Calculated properties

* VO (Pmmn), double counting: following, bands: r2scan, kelvin: 600: r²SCAN+DMFT at 600 K DMFT fractional weight of one magnetic ion species in the states at the poorer gap edge 92 %
* bixbyite-type titanium(III) oxide, double counting: following, bands: pbesol, kelvin: 600: PBEsol+DMFT at 600 K DMFT fractional weight of one magnetic ion species in the states at the poorer gap edge 0.00 %
* calcite-type vanadium borate (R-3c), double counting: following, bands: pbesol, kelvin: 600: PBEsol+DMFT at 600 K DMFT fractional weight of one magnetic ion species in the states at the poorer gap edge 90 %
* K2Mn3F9 (Cmmm), double counting: following, bands: r2scan, kelvin: 600: r²SCAN+DMFT at 600 K DMFT fractional weight of one magnetic ion species in the states at the poorer gap edge 68 %